First-principles data

[r2SCAN] Ag₂HfAs₂O₆ (space group C2/m, no. 12): bulk modulus = 35.6 GPa
[r2SCAN+rVV10] Dy(OH)₂Cl (space group P2₁/m, no. 11): bulk modulus = 45.6 GPa
[r2SCAN] YSnF7 (space group P21/c): bulk modulus = 51.3 GPa
[r2SCAN] KYBeF₆ (space group P2₁/m, no. 11): bulk modulus = 48.6 GPa
[r2SCAN] LuAP (LuAlO₃): bulk modulus = 221 GPa
[r2SCAN] V₆PtAl (space group Pm3̄, no. 200): bulk modulus = 178 GPa
[r2SCAN+rVV10] MnTi₂Te₆ (space group P3̄m1, no. 164): bulk modulus = 26.1 GPa
[r2SCAN] BaSr(O2)2 (space group C2/m): bulk modulus = 42.2 GPa
[r2SCAN] AlVMoO₇ (space group Pnma, no. 62): bulk modulus = 84.4 GPa
[r2SCAN] La₅MgAg₄ (space group P4/mmm, no. 123): bulk modulus = 48.1 GPa
[r2SCAN] ordered Sr₀.₉₃₇₅Ca₀.₀₆₂₅ (space group P4/mmm, no. 123): bulk modulus = 12.3 GPa
[r2SCAN+rVV10] ZnIr₂Te₄ (space group Fd3̄m, no. 227): bulk modulus = 86.1 GPa
[r2SCAN] carlfriesite (CaTe₃O₈): bulk modulus = 58.8 GPa
[r2SCAN] La3NbO7 (space group Pnma): bulk modulus = 101 GPa
[r2SCAN] Sm₂Ru₃Sn₅ (space group I4̄3m, no. 217): bulk modulus = 116 GPa
[r2SCAN+rVV10] SrIn2As2 (space group P63/mmc): bulk modulus = 52.5 GPa
[r2SCAN] Y₄Ir₃Ag (space group P4/mmm, no. 123): bulk modulus = 119 GPa
[r2SCAN] BaSrSi₄O₄N₄ (space group P1, no. 1): bulk modulus = 91.9 GPa
[r2SCAN] Sr8Ga3N8 (space group C2/m): bulk modulus = 57.3 GPa
[r2SCAN] Sc₂PtSi₂ (space group C2/m, no. 12): bulk modulus = 126 GPa
[r2SCAN+rVV10] LiI (space group P6₃/mmc, no. 194): bulk modulus = 23.0 GPa; vs experiment: LiI (Fm-3m): bulk modulus 19.2 GPa
[r2SCAN] ZnPt2RhO6 (space group Cmmm): bulk modulus = 218 GPa
[r2SCAN] Zr5C4 (space group R-3m): bulk modulus = 173 GPa
[r2SCAN] chalcopyrite GaAs₀.₅P₀.₅ (space group I4̄2d, no. 122): bulk modulus = 80.0 GPa